Simulation summary

When the reaction Ga* + 3 F* + 3 SiBr4(g) → Ga vacancy + GaBr3(g) + 3 SiFBr3(g) at a top Ga atom (originally bonded to 6 F) on GaF3(01-12) at its sixfold site (2.01 nm² cell) is calculated with RPBE//r2SCAN+rVV10 (remark: r2SCAN+rVV10 missed its lab check on which materials etch), the ΔE_overall per atom removed is -0.82 eV. We ran RPBE//r2SCAN+rVV10 on the etch reaction Ni(s) + 2 HCl(g) + 2 CO(g) → NiCl2(CO)2(g) + H2(g) of bulk Ni (space group Fm-3m) (remark: not checked against measurements) and found that its ΔE_overall per atom removed is -0.73 eV. We ran ωB97M-V//r2SCAN+rVV10 on the reaction Hf* + 4 F* + iPrOH(g) → Hf vacancy + HfF3(OiPr)(g) + HF(g) at a top Hf atom (originally bonded to 6 F; already out on the surface, 6.3 Å from its lattice site) on fluorinated m-HfO2(-111) with 18.3 F/nm² (restructured surface, 1.31 nm² supercell) (remark: r2SCAN+rVV10 missed its lab check on which materials etch; the surface has many rebuilt forms, and lower ones may exist; the surface is metastable, as it has a lower form) and found that its ΔE_overall per atom removed is 2.89 eV. We ran r2SCAN+rVV10 on the reaction Zr* + 4 F* + 3 SiBr4(g) → Zr vacancy + ZrFBr3(g) + 3 SiFBr3(g) at a top Zr atom (originally bonded to 6 F) on a-ZrF4 (lateral cell area of 1.39 nm²) (remark: this method missed its lab check on which materials etch; one site of one small amorphous model) and found that its ΔE_overall per atom removed is 1.86 eV. We ran rev-vdW-DF2//r2SCAN+rVV10 on the etch reaction SnF4(s) + C2H6(g) → SnF3(C2H5)(g) + HF(g) of bulk solid SnF4 (space group I4/mmm) (remark: only r2SCAN+rVV10 has a lab check's verdict) and found that its ΔE_overall per atom removed is 1.66 eV. We ran ωB97M-V//r2SCAN+rVV10 on the reaction Ti* + 4 CF3COOH(g) → Ti vacancy holding 4 H + Ti(CF3COO)4(g) at a top Ti atom (originally bonded to 5 O) on bare anatase TiO2(101) (1.55 nm² cell) (remark: r2SCAN+rVV10 missed its lab check on which materials etch; the last uptake includes an O atom's return to its site) and found that its ΔE_overall per atom removed is -0.50 eV. When the etch reaction CuCl2(s) + CH3SH(g) → CuCl(SCH3)(g) + HCl(g) of bulk solid CuCl2 (space group C2/m) is calculated with rev-vdW-DF2//r2SCAN+rVV10 (remark: only r2SCAN+rVV10 has a lab check's verdict), the ΔE_overall per atom removed is 1.29 eV. We ran RPBE//r2SCAN+rVV10 on the etch reaction AlF3(s) + Hdmae(g) → AlF2(dmae)(g) + HF(g) (dmae = 2-dimethylaminoethoxide) of bulk solid AlF3 (space group R-3c) (remark: only r2SCAN+rVV10 has a lab check's verdict) and found that its ΔE_overall per atom removed is 1.30 eV.